Computed values

At the MS2 level, Cr substituting for Si in Mg₂O₄Si [#164] (1 in every 6 substituted) (remark: doubtful: it includes the strain energy of another functional's geometry) shows a ΔE_sub of 3.13 eV.
According to HSE06 hybrid DFT, Cr substituting for vanadium in MoV₄Zr [#216] (1 in every 16 substituted) has a ΔE_sub of 0.73 eV.
At the DFT (PBEsol) level, Zn substituting for Hg (site 1 of 3) in ordered Cd₀.₆₂₅Hg₀.₃₇₅Se₀.₅Te₀.₅ [#6] (1 in every 6 substituted) shows a ΔE_sub of -0.62 eV.
According to PET-MAD-S 1.6 (machine-learned potential), Pt substituting for Au in Au₄BaBi [#216] (1 in every 16 substituted) has a ΔE_sub of -0.03 eV.
According to DFT (PBEsol), Sc substituting for Ti in HfMoSi₆Ti [#3] (1 in every 4 substituted) has a ΔE_sub of 0.65 eV.
According to r2SCAN meta-GGA, O substituting for N in Zr3SnN [Cmcm] (1 in 6) has a ΔE_sub of -1.41 eV.
According to SevenNet-l3i5 (machine-learned potential), S substituting for As in As₃HSr₅ [#193] (1 in every 12 substituted) has a ΔE_sub of -1.28 eV.
According to r2SCAN+rVV10, Au substituting for Pt in Ir₃LaPt₂ [#191] (1 in every 12 substituted) has a ΔE_sub of 0.59 eV.
At the DFT (PBEsol) level, W substituting for Nb (site 2 of 2) in CN₇Nb₃Ti₅ [#8] (1 in every 6 substituted) shows a ΔE_sub of 1.83 eV.
At the SG4 level, In substituting for Cd in Ca2CdBi2 [Cmc21] (1 in 6) (remark: doubtful: it includes the strain energy of another functional's geometry) shows a ΔE_sub of 0.44 eV.
At the AM05 level, P substituting for Cd in ilmenite CdO₃Sn [#148] (1 in every 8 substituted) (remark: doubtful: it includes the strain energy of another functional's geometry) shows a ΔE_sub of 1.25 eV.
At the r2SCAN meta-GGA level, Zn substituting for Au (next to 6 Al and 3 Sc) in AlAuSc [#190] (1 in every 12 substituted) shows a ΔE_sub of 1.08 eV.